Calculated properties

[LAK] monoclinic Mg2Hg2SeTe3 [Pm, No. 6]: E_form = -0.53 eV atom⁻¹